LAK on r²SCAN geometries run on amorphous InGaZnO4, O atom (bonded to 2 In and 1 Zn; to 3 In without the defect; 3.43 Å from the defect) at an O vacancy holding two H (charge 0; as two H on metals; the missing O was bonded to 1 In, 1 Ga and 1 Zn; nearest metals Ga at 1.8 Å, Zn at 2.2 Å, In at 2.3 Å, Zn at 2.8 Å and Ga at 3.6 Å) (remark: such values missed their lab check; a learned potential made the glass; includes a lasting rearrangement of the glass) finished: ¹⁷O NMR quadrupolar coupling parameter C_Q = 5.16 MHz